Computed values

r2SCAN+rVV10 predicts that the band of the antisymmetric deformation of CH3 bonded to Si (4 modes per cell) at the reacting site after the step O-H* + SiMe3(NC4H8) → O-SiMe2(NC4H8)* + CH4 on α-cristobalite SiO2(101) slab bearing 4.9 single silanols (≡Si-OH) per square nanometer of surface (1.6 nm² supercell) (remark: such values missed their lab check in r2SCAN+rVV10; the product may have lower forms) has an intensity-weighted centroid of the harmonic frequencies of 1447 cm⁻¹ and a harmonic frequency with H replaced by D of 1044 cm⁻¹.